Simulation summary

Formula  Symmetry  Method  Energy of formation [eV per atom]
EuNiSbH  P3m1  r2SCAN meta-GGA  -0.71
SrNiSi2  R-3m  r2SCAN meta-GGA  -0.57
La2ScSb3  C2/m  r2SCAN+rVV10  -1.34
Au2GeTe3  Cmc2_1  r2SCAN+rVV10  0.04